First-principles data

| Formula | Case | Functional | Remark | Result |
|---|---|---|---|---|
| C2 adsorbed on Al/Ir-terminated IrAl(110) precovered with 15.6 Al per nm² | 1.02 nm² cell | r2SCAN+rVV10//rev-vdW-DF2 | the same calculation in rev-vdW-DF2 missed its lab check on clean surfaces; the surface itself rearranges | formation energy relative to CH₄(g) and H₂(g) 4.40 eV; ΔE_ads relative to the clean surface (positive = weaker adsorption) 0.70 eV |
| Al(CH₃)₂–Br bond-breaking step Al(CH₃)₂Br* → Al(CH₃)₂* + Br* on Al-terminated D023-ZrAl₃(110) | - | rev-vdW-DF2 | - | r(Al···Br) of the scissile bond in the transition structure 2.99 Å; abs(ν_imag) at the TS, rigid slab 33 cm-1; net Bader charge of the adsorbate at the transition state -1.14 e; E_ZPE(TS) − E_ZPE(IS) 0.00 eV |
| the gas-phase reaction VI4 + H2O → VI3(OH) + HI | - | transition-state theory on CCSD(T)//PBE0-D3(BJ) | not checked against measurements; the program warned about an electronic state; the barrier from the reactants' complex may be much higher | log10 of the pseudo-first-order rate constant in s⁻¹ at 100 Pa of co-reactant and 200 °C -2.4; log10 of the pseudo-first-order rate constant in s⁻¹ at 100 Pa of co-reactant and 300 °C -1.4; log10 of the pseudo-first-order rate constant in s⁻¹ at 100 Pa of co-reactant and 400 °C -0.7 |
| the reaction AlCl3* → AlCl2* + Cl* on Al/Co-terminated CoAl(110) precovered with 6.6 CO per nm² | 0.91 nm² cell | harmonic transition-state theory on rev-vdW-DF2 | this method missed its lab check on clean surfaces' barriers; the saddle has no imaginary mode on a rigid slab; the layer rearranges into a higher form than its reference, and a lower one may exist; may be too fast, as any rise to the separated fragments isn't counted | log10 of the unblocked reaction probability per gas-surface encounter at 300 °C (no blocking by the layer) -3.0 |